According to MACE-MPA-0 (machine-learned potential), AlAuHfNi [P-3m1, No. 164] has a lowest zone-center optical phonon frequency (negative if imaginary) of 80.74 1/cm.
At the GGA-PBEsol level, Ca<sub>2</sub>S<sub>6</sub>SnZr [P2<sub>1</sub>/c, No. 14] shows a lowest zone-center optical phonon frequency (negative if imaginary) of 37.21 1/cm.
According to GGA-PBEsol, Nb<sub>5</sub>Ta<sub>6</sub> [C2/m, No. 12] has a lowest zone-center optical phonon frequency (negative if imaginary) of 85.69 1/cm.
At the SevenNet-l3i5 (machine-learned potential) level, La<sub>4</sub>Pt<sub>4</sub>Sr [I4/m, No. 87] shows a lowest zone-center optical phonon frequency (negative if imaginary) of 28.15 1/cm.
According to PET-OMat-S (machine-learned potential), C<sub>2</sub>TiZr<sub>2</sub> [C2/m, No. 12] has a lowest zone-center optical phonon frequency (negative if imaginary) of 167.4 1/cm.
According to GGA-PBEsol, Al<sub>3</sub>Cu<sub>2</sub>HfNiSc<sub>2</sub> [Amm2, No. 38] has a lowest zone-center optical phonon frequency (negative if imaginary) of 122.7 1/cm.
At the PET-OMat-S (machine-learned potential) level, CMoTi [I4<sub>1</sub>md, No. 109] shows a lowest zone-center optical phonon frequency (negative if imaginary) of 147.5 1/cm.
According to PET-OMat-S (machine-learned potential), B<sub>2</sub>Ti<sub>2</sub>W [P4/mbm, No. 127] has a lowest zone-center optical phonon frequency (negative if imaginary) of 145.4 1/cm.
According to GGA-PBEsol, Cr3GaC [Cmcm] has a lowest zone-center optical phonon frequency (negative if imaginary) of 138.9 1/cm.
At the GGA-PBEsol level, Au3In5Sn [Imm2] shows a lowest zone-center optical phonon frequency (negative if imaginary) of 44.87 1/cm.
At the PET-MAD-S 1.6 (machine-learned potential) level, HgGa2Po4 [I-42m] shows a lowest zone-center optical phonon frequency (negative if imaginary) of 37.68 1/cm.
According to PET-OMat-S (machine-learned potential), Ba2PtPd [P21/m] has a lowest zone-center optical phonon frequency (negative if imaginary) of 40.40 1/cm.
At the SevenNet-0 (machine-learned potential) level, Ag<sub>2</sub>CaGa<sub>2</sub> [P4/nmm, No. 129] shows a lowest zone-center optical phonon frequency (negative if imaginary) of 27.47 1/cm.
According to rVV10, ordered Sn<sub>0.5</sub>Ge<sub>0.5</sub>Se<sub>2</sub> [C2/c, No. 15] (remark: doubtful: it relaxed to a cell whose proportions differ from the given one's by over 8%) has a lowest zone-center optical phonon frequency (negative if imaginary) of 44.55 1/cm.
According to PET-MAD-S 1.6 (machine-learned potential), ordered CuIn<sub>0.5</sub>Al<sub>0.5</sub>S<sub>2</sub> [I-42m, No. 121] has a lowest zone-center optical phonon frequency (negative if imaginary) of 69.50 1/cm.
At the MACE-MPA-0 (machine-learned potential) level, IrSc<sub>5</sub>Zn<sub>4</sub> [P4/mmm, No. 123] shows a lowest zone-center optical phonon frequency (negative if imaginary) of 57.67 1/cm.